Calculated properties

## LaCuSi [P63/mmc]
HSE results
theoretical band gap: 0.0 eV

## TaNi2Te2 [Pnma]
r²SCAN+rVV10 results
colour CIELAB (L*): 74
colour CIELAB (a*): 1
colour CIELAB (b*): 2
colour CIELAB (C*): 2

## ErFe2Si2 [I4/mmm]
r²SCAN results
electrons per atom (filled shells, Er 5d): 2.4
band centre from the Fermi level (filled shells, Er 5d): -3.01 eV
electrons per atom (filled shells, Fe 3d): 6.8
band centre from the Fermi level (filled shells, Fe 3d): -2.80 eV
electrons per atom (filled shells, Si 3p): 3.2
band centre from the Fermi level (filled shells, Si 3p): -3.58 eV

## MnGeBr4 [C2/m]
r²SCAN+U+rVV10 results
shear modulus: 10.8 GPa
Young's modulus: 27.7 GPa
Poisson ratio: 0.28
density: 4.40 g/cm³
hydrostatic bulk modulus: 19.1 GPa
universal anisotropy index: 1.6

## C12H15Br3 [P-1]
r²SCAN+rVV10 results
electron density of states mass: 2.7 m_e
effective density of conduction states at 300 K: 1.1e+20 per cm³
distance to the next conduction band: 0.09 eV
hole mass: 2.5 m_e
hole density of states mass: 3.2 m_e
effective density of valence states at 300 K: 1.4e+20 per cm³

## Fr2Na3Br5 [C2/m]
r²SCAN+rVV10 shifted to the HSE06 gap results
refractive index at long wavelengths: 1.68
electronic permittivity: 2.83
refractive index at 589 nm: 1.71
birefringence at long wavelengths: 0.006
birefringence at 589 nm: 0.007
Abbe number: 36

## RbBe2AlF8 [R-3m]
r²SCAN results
hole mass (in the ab plane): 11 m_e
hole mass (along c): 5.8 m_e

## HfTiMnRh [P4mm]
r²SCAN results
mean interband ε2 from 800 to 2500 nm: 45

## AgInBi [Immm]
r²SCAN+rVV10 results
band centre from the Fermi level (filled shells, Bi 6s): -10.78 eV
electrons per atom (filled shells, Bi 6p): 3.2
band centre from the Fermi level (filled shells, Bi 6p): -2.75 eV

## Y4AgIn [P4/mmm]
r²SCAN results
wavelength (dip in reflectance): 580 nm
reflectance (dip in reflectance): 46 %

## LuMo6S8 [R-3]
r²SCAN results
remark: metallic, and in good metals electrons carry most of the heat
bulk over shear modulus: 2.18
longitudinal sound speed: 5.04 km/s
transverse sound speed: 2.69 km/s
mean sound speed: 3.01 km/s
Debye temperature: 342 K
minimum lattice thermal conductivity: 0.85 W/(m K)

## AgNbO3 [Pm-3m]
r²SCAN results
electron density of states mass: 1.8 m_e
effective density of conduction states at 300 K: 6.1e+19 per cm³
distance to the next conduction band: 0.85 eV
hole mass: 1.9 m_e
hole density of states mass: 4.0 m_e
effective density of valence states at 300 K: 2e+20 per cm³

## CeSbO4Cl [C2/m]
r²SCAN results
volume: 18 Å³ per atom

## NaLiUCl6 [P-31c]
r²SCAN+U results
energy above hull: 0.0 meV/atom
density: 3.37 g/cm³

## CsK2In3Cl6 [C2/m]
r²SCAN+rVV10 results
energy above hull: 97 meV/atom
cohesive energy: 3.14 eV/atom
density: 3.28 g/cm³

## ordered Zr0.5Ti0.5Ta [F-43m]
r²SCAN results
formation energy: 0.1 eV per atom

## SrAgGa3 [I-4m2]
r²SCAN results
interband ε2 (3 eV): 13
interband ε2 (5 eV): 5.2

## YMnAl4 [Pmma]
r²SCAN results
remark: metallic, and in good metals electrons carry most of the heat
bulk over shear modulus: 1.36
longitudinal sound speed: 6.69 km/s
transverse sound speed: 4.08 km/s
mean sound speed: 4.51 km/s
Debye temperature: 515 K
minimum lattice thermal conductivity: 1.2 W/(m K)

## PtAuTe4 [C2/m]
r²SCAN+rVV10 results
nearest neighbours (Pt–Te): 2.70 Å
nearest neighbours (Au–Te): 2.74 Å

## skutterudite CoAs3
r²SCAN results
quadrupole coupling size (As): 105 MHz
highest NQR line (As): 56.0 MHz

## InSnF6 [Fm-3m]
r²SCAN results
nearest neighbours (Sn–F): 2.09 Å
nearest neighbours (In–F): 2.11 Å

## Ta4MoS10 [Cm]
HSE results
theoretical band gap: 0.0 eV

## CaCr2HfO6 [R3]
r²SCAN+U shifted to the HSE06 gap results
refractive index at long wavelengths: 2.08
electronic permittivity: 4.31
refractive index at 589 nm: 2.12
birefringence at long wavelengths: 0.033
birefringence at 589 nm: 0.033
Abbe number: 33

## CaPuO2Br [P2_1/m]
r²SCAN results
electron effective mass: 5.90 electron masses